C$_{5}$H$_{8}$N$_{4}$O$_{3}$ in P2$_{1}$ by r2SCAN+rVV10 → shortest H–N distance 1.01 Å, shortest C–H distance 1.08 Å, shortest O–N distance 1.24 Å, shortest C–N distance 1.34 Å
Y$_{3}$Mg$_{3}$Rh$_{2}$Zn in P-62m by r2SCAN meta-GGA → shortest Mg–Zn distance 2.73 Å, shortest Mg–Rh distance 2.82 Å, shortest Y–Rh distance 2.99 Å
Hf$_{5}$Ga$_{6}$ in Cmmm by r2SCAN meta-GGA → minimum Ga–Ga interatomic distance 2.32 Å, shortest Hf–Ga distance 2.75 Å
Ti$_{3}$Ir$_{2}$Ge$_{3}$ in P-62m by r2SCAN meta-GGA → shortest Ir–Ge distance 2.54 Å, shortest Ti–Ge distance 2.70 Å
ThNp2F11 in Ibam by r2SCAN+U → shortest Np–F distance 2.22 Å, shortest Th–F distance 2.33 Å
Zr2AgGe2 in P4/mbm by r2SCAN meta-GGA → minimum Ge–Ge interatomic distance 2.47 Å, shortest Ag–Ge distance 2.72 Å, shortest Zr–Ge distance 2.73 Å
Ti4AlC2 in Cmcm by r2SCAN meta-GGA → shortest Ti–C distance 2.10 Å, shortest Ti–Al distance 2.62 Å
K3Mg2PaO6 in C2/m by r2SCAN meta-GGA → shortest Mg–O distance 2.18 Å, shortest Pa–O distance 2.19 Å, shortest K–O distance 2.67 Å
TmY$_{2}$N$_{3}$ in P-3m1 by r2SCAN meta-GGA → shortest Tm–N distance 2.41 Å, shortest Y–N distance 2.44 Å
BaRuIn$_{4}$ in Pmma by r2SCAN meta-GGA → shortest Ru–In distance 2.61 Å, shortest Ba–Ru distance 3.46 Å
C$_{7}$H$_{4}$FeN$_{3}$O$_{2}$S$_{2}$ in P-1 by r2SCAN+rVV10 → shortest C–H distance 1.08 Å, shortest O–N distance 1.16 Å, shortest C–N distance 1.33 Å, minimum C–C interatomic distance 1.38 Å, shortest Fe–N distance 1.67 Å, shortest C–S distance 1.72 Å
ZrPd$_{2}$Au in Pmmn by r2SCAN meta-GGA → shortest Pd–Au distance 2.83 Å, shortest Zr–Pd distance 2.84 Å